Computed values

1. a-GaZnO (Ga:Zn = 2:1), Ga atom (with a share of the trapped electrons; neighbours O at 1.86, 1.88 and 1.96 Å; nearest metal Ga at 2.46 Å; 1.48 Å from the defect) at an O vacancy (charge 0; the missing O was bonded to 3 Ga; nearest metals Ga at 1.5 Å, Ga at 1.9 Å, Ga at 2.2 Å, Ga at 3.1 Å and Zn at 3.4 Å): DFT-r2SCAN (remark: such values missed their lab check; a learned potential made the glass; includes a lasting rearrangement of the glass) ⁷¹Ga quadrupole coupling C_Q (eQV_zz/h) -31.0 MHz, electric field gradient asymmetry parameter 0.23
2. a-InGaO (In:Ga = 1:5), Ga atom (bonded to 4 O; 3.68 Å from the defect) at interstitial H (charge -1; as H on metal; nearest metals Ga at 1.6 Å, Ga at 1.9 Å, Ga at 2.6 Å, Ga at 2.9 Å and Ga at 3.0 Å): HSE06 on r²SCAN geometries (remark: such values missed their lab check; a learned potential made the glass; usually not the lowest form at this charge) ⁷¹Ga quadrupole coupling C_Q (eQV_zz/h) 9.9 MHz
3. a-GaZnO (Ga:Zn = 5:1), Ga atom (bonded to 4 O; 3.25 Å from the defect) at interstitial H (charge -1; as a hydroxyl; nearest metals Ga at 2.5 Å, Zn at 2.6 Å, Ga at 2.7 Å, Zn at 2.8 Å and Ga at 3.0 Å): LAK on r²SCAN geometries (remark: such values missed their lab check; a learned potential made the glass; metals trap two of the electrons) ⁷¹Ga quadrupole coupling C_Q (eQV_zz/h) 12.7 MHz
4. a-InGaO (In:Ga = 1:2), Ga atom (bonded to 4 O at 1.80 to 1.88 Å), pristine structure from quench run 8: r²SCAN with semicore states (remark: such values missed their lab check; a learned potential made the glass) ⁷¹Ga quadrupole coupling C_Q (eQV_zz/h) 23.9 MHz
5. Ga2O3 with an amorphous structure, Ga atom (bonded to 4 O; to 5 O without the defect; 2.21 Å from the defect) at an O vacancy holding one H (charge -1; as H on metal; the missing O was bonded to 3 Ga; nearest metals Ga at 1.9 Å, Ga at 2.0 Å, Ga at 2.2 Å, Ga at 3.0 Å and Ga at 3.2 Å): HSE06 on r²SCAN geometries (remark: such values missed their lab check; a learned potential made the glass; metals trap two of the electrons) ⁷¹Ga quadrupole coupling C_Q (eQV_zz/h) 24.8 MHz